First-principles data

formula & symmetry & method & result \\
\hline
ordered CdTe$_{0.5}$S$_{0.5}$ & I$\bar{4}$2d, no. 122 & r2SCAN+rVV10 and r2SCAN & maximum squared thickness-shear coupling factor 2.1 %; highest e$_{31}$,f under substrate clamping 0.22 C/m2; highest piezoelectric harvester figure of merit 0.5 GPa \\
NH$_4$LiBeF$_4$ & Pna2$_1$, no. 33 & DFT-r2SCAN & maximum squared thickness-shear coupling factor 8.8 %; highest e$_{31}$,f under substrate clamping 0.36 C/m2; highest piezoelectric harvester figure of merit 2.5 GPa \\
Ag$_2$HgSiTe$_3$Se & Cm, no. 8 & r2SCAN+rVV10 and r2SCAN & maximum squared thickness-shear coupling factor 18.7 %; highest e$_{31}$,f under substrate clamping 0.81 C/m2; highest piezoelectric harvester figure of merit 4.9 GPa \\
Cs$_2$Ag$_2$ZrTe$_4$ & C222, no. 21 & r2SCAN+rVV10 and r2SCAN & maximum squared thickness-shear coupling factor 0.3 %; highest e$_{31}$,f under substrate clamping 0.07 C/m2; highest piezoelectric harvester figure of merit 0.07 GPa \\
AgInTe2 & Pna21 & r2SCAN+rVV10 and r2SCAN & maximum squared thickness-shear coupling factor 0.5 %; highest e$_{31}$,f under substrate clamping 0.15 C/m2; highest piezoelectric harvester figure of merit 0.22 GPa \\
MgMnGa$_4$Se$_8$ & P$\bar{4}$, no. 81 & r2SCAN+rVV10 and HSE06 & maximum squared thickness-shear coupling factor 0.7 %; highest e$_{31}$,f under substrate clamping 0.16 C/m2; highest piezoelectric harvester figure of merit 0.33 GPa \\
FeGa$_2$Se$_4$ & P$\bar{4}$2m, no. 111 & r2SCAN and PBEsol+U & maximum squared thickness-shear coupling factor 0.1 %; highest e$_{31}$,f under substrate clamping 0.11 C/m2; highest piezoelectric harvester figure of merit 0.1 GPa \\
chalcopyrite-type CuPN$_2$ & - & DFT-r2SCAN & maximum squared thickness-shear coupling factor 0.3 %; highest e$_{31}$,f under substrate clamping 0.19 C/m2; highest piezoelectric harvester figure of merit 0.4 GPa \\
Hf2ZrNi4Bi4 & I-42m & DFT-r2SCAN & maximum squared thickness-shear coupling factor 0.1 %; highest e$_{31}$,f under substrate clamping 0.14 C/m2; highest piezoelectric harvester figure of merit 0.1 GPa \\
GeO$_2$ & Pna2$_1$, no. 33 & DFT-r2SCAN & maximum squared thickness-shear coupling factor 7.6 %; highest e$_{31}$,f under substrate clamping 0.28 C/m2; highest piezoelectric harvester figure of merit 1.8 GPa \\
Ag$_3$Ga$_3$SiSe$_8$ & P$\bar{4}$, no. 81 & r2SCAN+rVV10 and r2SCAN & maximum squared thickness-shear coupling factor 3.5 %; highest e$_{31}$,f under substrate clamping 0.28 C/m2; highest piezoelectric harvester figure of merit 0.91 GPa \\
Ag$_3$BiS$_3$ & R3c, no. 161 & DFT-r2SCAN & maximum squared thickness-shear coupling factor 11.6 %; highest e$_{31}$,f under substrate clamping 0.54 C/m2 \\
SrCoRuO$_6$ & P312, no. 149 & r2SCAN+U and HSE06 & maximum squared thickness-shear coupling factor 1.9 %; highest e$_{31}$,f under substrate clamping 0.54 C/m2; highest piezoelectric harvester figure of merit 2.1 GPa \\
Cu2HgSiSe2S2 & C2 & DFT-r2SCAN & maximum squared thickness-shear coupling factor 4.3 %; highest e$_{31}$,f under substrate clamping 0.52 C/m2; highest piezoelectric harvester figure of merit 2.1 GPa \\
Rb$_2$Se$_3$ & Cmc2$_1$, no. 36 & r2SCAN+rVV10 and r2SCAN & maximum squared thickness-shear coupling factor 2.0 %; highest e$_{31}$,f under substrate clamping 0.22 C/m2; highest piezoelectric harvester figure of merit 0.77 GPa \\
eulytine (Bi$_4$Si$_3$O$_{12}$) & - & DFT-r2SCAN & maximum squared thickness-shear coupling factor 0.1 %; highest e$_{31}$,f under substrate clamping 0.09 C/m2; highest piezoelectric harvester figure of merit 0.1 GPa \\
Zn$_2$V$_3$O$_8$ & P1, no. 1 & r2SCAN+U and HSE06 & maximum squared thickness-shear coupling factor 3.5 %; highest e$_{31}$,f under substrate clamping 0.96 C/m2; highest piezoelectric harvester figure of merit 3.8 GPa \\
ordered Mg$_{0.25}$Zn$_{0.75}$S & Pm, no. 6 & DFT-r2SCAN & maximum squared thickness-shear coupling factor 1.9 %; highest e$_{31}$,f under substrate clamping 0.28 C/m2; highest piezoelectric harvester figure of merit 1.1 GPa \\
YAgMgF$_6$ & P4$_2$nm, no. 102 & DFT-r2SCAN & maximum squared thickness-shear coupling factor 0.5 %; highest e$_{31}$,f under substrate clamping 0.13 C/m2; highest piezoelectric harvester figure of merit 0.3 GPa \\
GaO & P4$_1$2$_1$2, no. 92 & DFT-r2SCAN & maximum squared thickness-shear coupling factor 0.2 %; highest e$_{31}$,f under substrate clamping 0.12 C/m2; highest piezoelectric harvester figure of merit 0.2 GPa \\
ZnGeO$_3$ & Amm2, no. 38 & DFT-r2SCAN & maximum squared thickness-shear coupling factor 1.1 %; highest e$_{31}$,f under substrate clamping 0.26 C/m2; highest piezoelectric harvester figure of merit 1.2 GPa \\
Li$_2$BaSiO$_4$ & P6$_3$cm, no. 185 & DFT-r2SCAN & maximum squared thickness-shear coupling factor 5.4 %; highest e$_{31}$,f under substrate clamping 0.68 C/m2; highest piezoelectric harvester figure of merit 4.9 GPa \\
Sr$_2$Si$_5$N$_8$ & Pmn2$_1$, no. 31 & DFT-r2SCAN & maximum squared thickness-shear coupling factor 0.2 %; highest e$_{31}$,f under substrate clamping 0.16 C/m2; highest piezoelectric harvester figure of merit 0.2 GPa \\
LiAlGe & F-43m & DFT-r2SCAN & maximum squared thickness-shear coupling factor 2.8 %; highest e$_{31}$,f under substrate clamping 0.52 C/m2; highest piezoelectric harvester figure of merit 1.8 GPa \\